DFT results

- M-phase (P21/c) HfO2 (011) film with 7 layers of metal ions and vacuum on both sides, without adsorbed species: r2SCAN+rVV10 (remark: not checked against measurements) average bond length in cation layer 7 from the surface with the higher vacuum level 2.062 Å
- slab model of the orthorhombic Pca21 ZrO2 (101) surface (free-standing, 8 cation layers), polar axis [001], coverage of 4 H2O per 37 Å² on each face, with 1 H⁺ per 37 Å² shifted from the positive face to the negative face: r2SCAN+rVV10 (remark: not checked against measurements) avg. bond length (cation layer no. 7 from the +P surface) 2.147 Å, avg. bond length (cation layer no. 8 from the +P surface) 2.143 Å
- slab model of the orthorhombic Pca21 Hf0.5Zr0.5O2 (011) surface (free-standing, 8 cation layers), polar axis c, Hf and Zr in alternate planes, with 1 × (O replaced by N on the positive face and O replaced by F on the negative face) per 37 Å² cell: r2SCAN+rVV10 (remark: not checked against measurements) avg. bond length (cation layer no. 7 from the +P surface) 2.142 Å, avg. bond length (cation layer no. 8 from the +P surface) 2.080 Å